Computed values

formula; symmetry; case; functional; remark; result
SnHf3Se8; P-3m1; -; PBE+D3(BJ); -; "density 7.164 g/cm³; mean distance to the nearest neighbour 2.680 Å; lattice constant a 7.536 Å; lattice constant c 6.061 Å; mean distance from Sn to its 6 nearest neighbours 2.733 Å; mean distance from Hf to its 6 nearest neighbours 2.677 Å"
ZrSSe; R3m; atomically thin sheet, 3 layers; PBE+D2; doubtful; electron affinity 5.87 eV
Sn3SiGe4; P-43m; -; PW91; -; density of states within about 0.4 eV of the Fermi level 0.071 states/eV per atom
GaAlIn3P5; Cm; (010) facet, 4.0 Å film; PBEsol; -; ionization potential 5.57 eV
NiPt2Te3; C2/m; (100) facet, 8.3 Å film; PBEsol; -; surface energy 0.62 J/m²
ScSbSeTe2; R3m; -; LDA; doubtful; density of states within about 0.4 eV of the Fermi level 0.059 states/eV per atom
NaNCO; R3m; (11-20) facet, 6.9 Å film; r2SCAN+rVV10; -; ionization potential 6.51 eV
CuAuSb2; P-3m1; (10-10) facet, 7.4 Å film; PBEsol+D3; doubtful; density of states within about 0.2 eV of the Fermi level 0.287 states/eV per atom